* B solute atom at a CSL interface of Cu(111) and Ru(0001), one solute atom per 0.72 nm², with Ru strained -2.7% and -2.7% to fit a 13:12 surface-cell match at 16.1° rotation: r2SCAN (remark: not checked against measurements; an idealized interface, with no sites tried inside the Ru; the conductor would break within itself first) free surface segregation energy, bulk Cu interstitial site → Cu fracture surface (negative when surface-bound) -0.33 eV
* C at the Cu(111)/TiN(111) coincidence interface with Ti-terminated TiN, solute coverage 1 atom per 0.66 nm², 4:3 coincidence cell, 30° rotation, TiN strained -2.4% and -2.4%: r2SCAN (remark: not checked against measurements; an idealized interface, with no sites tried inside the TiN; the conductor would break within itself first) free-surface segregation energy (interstitial, bulk Cu reference, solute on the TiN fracture face, negative = binding) -2.51 eV
* N at the Σ13 (431)[$\bar{1}$11] symmetric tilt grain boundary in fcc Cu, one impurity atom per 0.98 nm²: r2SCAN (remark: not checked against measurements) segregation energy to the free surface from an interstitial site in bulk copper, solute left where cleavage leaves it (negative if bound) -0.89 eV